First-principles data

Task: estimate the r2SCAN+U result for PaCr2BaO8 (P-1).
Answer: hole effective mass at 3 degrees from the crystallographic a direction 2.0 m_e, effective hole mass along a direction 16 degrees from the crystallographic b axis 17 m_e and hole effective mass at 3 degrees from the direction perpendicular to the ab plane 25 m_e

Task: estimate the hybrid DFT (HSE06) result for Rb3Cu2MgBr9 (P-3m1).
Answer: calculated electronic band gap 0.15 eV